Benchmark for GdCo9Si2 (I41/amd)

Net moment
- calculated, r2SCAN meta-GGA: 0.455 μB/atom
- measured: 0.15 μB (saturation moment per atom)